crystal & symmetry & case & theory & result \\
\hline
Ge3SnSi2N8 & #166 & - & PBEsol & energy of mixing from Ge3Si3N8 and Ge3Sn3N8 in the R-3m structure 78.50 meV/atom \\
body-centered cubic potassium(110) surface & - & film thickness 7.4 Å & PBEsol & distance between the film's outermost nuclei 3.596 Å \\
MgY2Ge2 & P4/mbm & - & PBEsol & lattice constant a 7.201 Å; lattice constant c 4.189 Å; density 5.311 g/cm³; mean distance to the nearest neighbour 2.742 Å; mean distance from Ge to its nearest neighbour 2.511 Å \\
WTaS4 & #187 & neutral vacant sulfur site (next to 3 Ta), relative to the pure elements, supercell of 24 atoms & rev-vdW-DF2 & defect formation energy 3.0 eV \\